DFT results

When a neutral missing palladium atom (v<sub>Pd</sub>) in BaLaPd<sub>2</sub>As<sub>2</sub> (P-3m1, trigonal) (24-atom supercell, elemental reference states) is calculated with r²SCAN+SOC (remark: doubtful: it includes the strain energy of another functional's geometry), the energy of formation is 1.09 eV.
We ran PBEsol on a neutral missing tin atom (v<sub>Sn</sub>) in Sn<sub>3</sub>PtS<sub>7</sub>Te (R3m, rhombohedral) (24-atom supercell, elemental reference states) and found that its energy of formation is 1.91 eV.
We ran r2SCAN on a neutral Al-on-As antisite (site 3 of 7) in Ga7AlAs7Sb (R3m) (48-atom cell, from the pure elements) (remark: doubtful) and found that its energy of formation is 3.66 eV.
When neutral hydrogen at an interstitial site (H<sub>i</sub>) in RbKAuP (Ama2, orthorhombic) (32-atom supercell, elemental reference states) is calculated with r2SCAN, the energy of formation is 1.07 eV.
We ran PBEsol on neutral boron at an interstitial site (B<sub>i</sub>) in Y<sub>5</sub>Co<sub>2</sub>Cu (Fmmm, orthorhombic) (32-atom supercell, elemental reference states) (remark: doubtful: it relaxed to a cell whose proportions differ from the given one's by over 8%) and found that its energy of formation is 0.23 eV.
When a neutral palladium self-interstitial (Pd<sub>i</sub>) in Pd<sub>5</sub>ZnP (P4/mmm, tetragonal) (28-atom supercell, elemental reference states) is calculated with SevenNet-0 (machine-learned potential), the energy of formation is 1.68 eV.
When a neutral Zn-on-Ge antisite (5-fold site) in Sr2ZnGa4Ge3 (P-4m2) (30-atom cell, from the pure elements) is calculated with SOGGA11 (remark: doubtful: it includes the strain energy of another functional's geometry), the energy of formation is 0.16 eV.
When a neutral Mg interstitial in KMgAuSe2 (P2/c) (30-atom cell, from the pure elements) is calculated with r2SCAN, the energy of formation is 0.27 eV.
When a neutral missing gallium atom (v<sub>Ga</sub>) (next to 4 N) in Ga<sub>3</sub>N<sub>2</sub>As (P6<sub>3</sub>mc, hexagonal) (48-atom supercell, elemental reference states) is calculated with GAM (remark: doubtful), the energy of formation is 1.76 eV.
When a neutral missing cadmium atom (v<sub>Cd</sub>) (next to 1 S and 3 Te) in ordered Mg<sub>0.25</sub>Cd<sub>0.75</sub>S<sub>0.25</sub>Te<sub>0.75</sub> (R3m, rhombohedral) (32-atom supercell, elemental reference states) is calculated with MACE-MPA-0 (machine-learned potential), the energy of formation is 1.76 eV.
We ran PBEsol on neutral carbon at an interstitial site (C<sub>i</sub>) in CaPtSn (P31m, trigonal) (27-atom supercell, elemental reference states) and found that its energy of formation is 2.39 eV.
We ran PBEsol on a neutral Al vacancy (site 2 of 6) in Al3PAsSb (P1) (48-atom cell, from the pure elements) (remark: doubtful) and found that its energy of formation is 2.78 eV.
We ran TPSS on a neutral missing nitrogen atom (v<sub>N</sub>) in rock-salt ScN (32-atom host supercell, N-rich regime) (remark: doubtful: it includes the strain energy of another functional's geometry) and found that its energy of formation is 3.57 eV.
We ran PET-OMat-S (machine-learned potential) on neutral boron at an interstitial site (B<sub>i</sub>) in Au<sub>2</sub>Ag<sub>3</sub> (C2/m, monoclinic) (30-atom host supercell, Ag-rich regime) and found that its energy of formation is 1.81 eV.
When a neutral missing gallium atom (v<sub>Ga</sub>) (site 1 of 3) in Ba<sub>2</sub>AgGa<sub>4</sub>Ge<sub>3</sub> (P-4m2, tetragonal) (30-atom supercell, elemental reference states) is calculated with LDA (remark: doubtful: it includes the strain energy of another functional's geometry), the energy of formation is 0.41 eV.
When neutral selenium on the gallium site (Se<sub>Ga</sub>) (site 6 of 7) in ordered Ga<sub>0.875</sub>Al<sub>0.125</sub>Te<sub>0.5</sub>Se<sub>0.5</sub> (P3m1, trigonal) (48-atom supercell, elemental reference states) is calculated with r²SCAN+D3(BJ), the energy of formation is 2.49 eV.